Mo (molybdenum) [Im-3m, no. 229], (100) cleavage through a layer of substitutional P on Mo sites, phosphorus sheet concentration 2.52/nm², equivalent to 1 in every 4 primitive planar cells, neutral supercell, to be split at an interlayer distance of 1.58 Å, P in the still intact crystal by r2SCAN meta-GGA (remark: r2SCAN probably overstates the clean faces' magnetism) -> Bader charge of P -1.00 e, shortest P-Mo distance 2.717 Å, expansion normal to the sheet -0.04 Å
amorphous In-Ga-Zn-O (In:Ga:Zn = 1:2:1), O atom (bonded to 1 In, 1 Ga and 1 Zn; 2.85 Å from the defect) at an O vacancy holding two H (charge +2; as one H on metal and a hydroxyl; the missing O was bonded to 2 In, 1 Ga and 1 Zn; nearest metals Zn at 2.0 Å, In at 2.2 Å, In at 2.3 Å, Ga at 2.5 Å and In at 3.4 Å) by LAK on r2SCAN geometries (remark: such values missed their lab check; a learned potential made the glass) -> quadrupole coupling C_Q of ¹⁷O 5.06 MHz
cubic Y2O3 [Ia-3], N on O's site next to a vacancy of O, charge +2, spin 1/2, about C1 symmetry, nucleus: Y with 4 O at 2.16 to 2.24 Å and 1 N at 2.21 Å, 2.21 Å from the atom with the most spin by HSE06 hybrid DFT (remark: the isotropic part lacks core polarization) -> principal ⁸⁹Y hyperfine value (smallest in size) -19.7 MHz, principal ⁸⁹Y hyperfine value (middle in size) -19.9 MHz, principal ⁸⁹Y hyperfine value (largest in size) -42.7 MHz
non-crystalline HfO2 carrying 6.7 OH per nm² of surface, Si atom (in Br3Si; bonded to 3 Br, and to O of the surface) of reacted SiBr4 (split into Br3Si (on O) and Br (on Hf)), 0.84 nm⁻² coverage by r2SCAN ΔSCF on r2SCAN+rVV10 geometries (remark: not checked against measurements; one small patch, and a learned potential made the glass; other products may be lower) -> core-level Si 2p3/2 binding-energy shift (relative to Si bonded to 4 Br in gaseous SiBr4) -2.45 eV, initial-state part of the Si 2p3/2 shift (relative to Si bonded to 4 Br in gaseous SiBr4) -1.82 eV, final-state (screening) part of the Si 2p3/2 shift (relative to Si bonded to 4 Br in gaseous SiBr4) -0.63 eV
a-Al-Sn-Zn-O (Al:Sn:Zn = 1:2:4) containing an H_i defect, charge state -1, H bonded to Zn (1.86 Å) and Sn (1.88 Å), closest O 2.50 Å away from H by r2SCAN meta-GGA (remark: a learned potential made the glass; this method's wavenumbers just missed their lab check) -> highest harmonic wavenumber of H 1449 cm-1, Bader charge of H -0.46 e
monoclinic zirconium(IV) oxide, pair made of F incorporated on the O sublattice and C incorporated on the O sublattice, charge 0, spin 1/2, on the O site with 4 Zr at a mean 2.21 Å and the O site with 3 Zr at a mean 2.09 Å, about C1 symmetry, nucleus: Zr with 6 O at 2.07 to 2.33 Å and 1 C at 2.20 Å, 2.2 Å from the atom with the most spin by DD-PBE0 on HSE06 geometries (remark: this charge is never the stable one; the isotropic part lacks core polarization) -> axial ⁹¹Zr hyperfine coupling b (A∥ = a + 2b) -2.72 MHz
C [Fd-3m], Mg on C's site next to Sn on C's site, charge +1, spin 1/2, about Cs symmetry, nucleus: C with 3 C at 1.49 to 1.61 Å, 1 Mg at 1.87 Å and 1 Sn at 2.31 Å, 3.11 Å from the atom with the most spin, mean of 2 alike by HSE06 hybrid DFT -> principal ¹³C hyperfine value (smallest in size) 23.5 MHz, principal ¹³C hyperfine value (middle in size) 23.8 MHz, principal ¹³C hyperfine value (largest in size) 75.8 MHz, core-polarization part of the isotropic ¹³C hyperfine coupling -20.2 MHz
R3m InGaZnO4 with 25% of the Zn atoms replaced by B (3.1×10²¹ cm⁻³), Ga/Zn layer-ordered crystal, periodic neutral dopants on Cs sites, pristine r2SCAN cell, no SOC by HSE06 on r2SCAN geometries (remark: not checked against measurements; the host is distorted throughout the cell; another form is close in energy, and other methods may prefer it) -> shift of the conduction band edge on doping (aligned at the host's cores) -0.371 eV, spectral weight kept by the conduction band edge 93 %, share of the conduction band edge on B 1.0 %
amorphous In-Ga-Zn-O (In:Ga:Zn = 1:3:2), Ga atom (with a share of the trapped electrons; neighbours O at 1.87, 1.94 and 1.98 Å; nearest metal In at 2.69 Å; 2.42 Å from the defect) at interstitial H (charge -1; as a hydroxyl; nearest metals Ga at 2.4 Å, Ga at 2.7 Å, Ga at 2.7 Å, Zn at 2.7 Å and Zn at 2.7 Å) by LAK on r2SCAN geometries (remark: such values missed their lab check; a learned potential made the glass; metals trap two of the electrons, and in HSE06 such forms are almost never as stable as charge +1; includes a lasting rearrangement of the glass) -> quadrupole coupling C_Q of ⁷¹Ga -32.6 MHz, field-gradient asymmetry η 0.30
InP (indium monophosphide) [F-43m, no. 216], B solute atom at an In lattice site, coherent TB on (111),, rotational twin, defect charge q = 0 by r2SCAN (VASP) (remark: a relaxation didn't converge) -> Bader charge of B (on the site nearest the fault plane) 0.5 e, shortest B-P distance (on the site nearest the fault plane) 2.090 Å, displacement of B off its site (on the site nearest the fault plane) 0.01 Å, Bader charge of B (far from the fault) 0.5 e, shortest B-P distance (far from the fault) 2.085 Å, displacement of B off its site (far from the fault) 0.01 Å
beta-Si3N4 [P63/m], P on Si's site next to P on Si's site, net spin 0 μB at charge +2 and 1 μB at charge +1 by HISS (remark: one charge is never the lowest (negative U); the pair isn't bound at some charges; such values missed their lab check) -> vertical emission energy if radiative (electron capture at charge +2) 1.22 eV, vertical photoionization energy (electron release from charge +1) 4.87 eV, vertical emission energy if radiative (hole capture at charge +1) 1.75 eV, vertical photoionization energy (hole release from charge +2) 5.40 eV
α-cristobalite SiO2(101) with 4.9 single silanols per nm², band of the C-C stretch of CH3 bonded to C (mixed with the Si-O stretch of O bonded to C and Si; O-C stretch of CH2 bonded to C and O; one mode per cell) at the reacting site after the step O-H* + SiMe3(OEt) → O-SiMe2(OEt)* + CH4, 1.6 nm² cell by rev-vdW-DF2 (remark: not checked against measurements; the product may have lower forms) -> infrared intensity (per cell, field normal to the surface) 29 km/mol
clean GaN (10-10), reaction B(C2H5)3(g) → B(C2H5)2* + C2H5* (dissociative adsorption; B(C2H5)2 goes to the N atom and C2H5 to the Ga atom) at two top atoms that face each other across a trough (bare Ga and bare N), in-plane supercell area 1.32 nm² by transition-state theory on r2SCAN+rVV10 (remark: this method missed its lab check on barriers) -> log10 of the rate constant of crossing the barrier in s⁻¹ (from the adsorbed state, 700 °C) 10.4, log10 of the rate constant of crossing the barrier in s⁻¹ (from the adsorbed state, 900 °C) 10.9, log10 of the rate constant of crossing the barrier in s⁻¹ (from the adsorbed state, 1100 °C) 11.2
boundary diffusion of the substitutional-Ta/Al-site-vacancy pair along the Σ3 (111) symmetric tilt boundary with [1-10] tilt axis in CsCl-type IrAl by DFT (PBEsol) (remark: not checked against measurements) -> migration barrier (along [1-10]) 2.35 eV, migration barrier (along [11-2]) 2.35 eV, migration barrier in the easiest direction minus the bulk's -1.87 eV, migration barrier in the easiest direction minus the bulk's, plus the segregation energy -2.21 eV
theta-Al2O3 [C2/m], N on O's site next to a vacancy of Al, charge 0, spin 1, on the Al site with 4 O at a mean 1.77 Å and the O site with 3 Al at a mean 1.83 Å, about Cs symmetry, nucleus: O with 4 Al at 1.79 to 2.02 Å, 3.2 Å from the atom with the most spin by HSE06 hybrid DFT -> principal ¹⁷O hyperfine value (smallest in size) -4.80 MHz, principal ¹⁷O hyperfine value (middle in size) -4.99 MHz, principal ¹⁷O hyperfine value (largest in size) -8.19 MHz, core-polarization part of the isotropic ¹⁷O hyperfine coupling 0.70 MHz
4H-carborundum, pair made of B incorporated on the Si sublattice and As incorporated on the Si sublattice, 4H polytype, charge 0, on the Si site with 4 C at 1.88 to 1.89 Å and the Si site with 4 C at 1.89 to 1.90 Å, atom: B with 4 C at 1.76 to 1.77 Å, part of the defect by r2SCAN meta-GGA -> Bader charge of B (ground state) 1.72 e